Computed values

DFT (r2SCAN) predicts that GaCuPt$_{2}$ [P4/mmm, tetragonal] has a computed band gap of 0.00 eV.
PBEsol Born-Oppenheimer dynamics with relativistic knock-on kinematics predicts that a recoiling cadmium atom in −2.2%-strained GaP has a least electron energy that displaces of 310 keV.
hybrid DFT (HSE06) gives zinc(II) oxide (ZnO) [F$\bar{4}$3m, cubic] a computed least direct gap of 2.38 eV, a density of 5.66 g/cm³ and an energy above competing phases of 11 meV/atom. When ZnO (F-43m) is measured, the band gap is 3.27 eV (zinc blende). When ZnO (zincite, P63mc) is measured, the density is 5.675 g/cm³ (298 K, theoretical, from X-ray diffraction).
DFT (r2SCAN) predicts that A15 IrMo$_{3}$ has a density of 13.01 g/cm³, an energy above competing phases of 75 meV/atom, a cohesive energy of 6.10 eV/atom and a states at Fermi level of 1.10 per eV per atom.